Fr2AgAuS2 (C2/m); HISS+SOC (remark: doubtful: it includes the strain energy of another functional's geometry); mixing energy relative to FrAgS and FrAuS in the Cmcm structure -1.797 meV/atom
Fr4AgAu3S4 (C2/m); HISS+SOC (remark: doubtful: it includes the strain energy of another functional's geometry); mixing energy relative to FrAgS and FrAuS in the Cmcm structure -0.841 meV/atom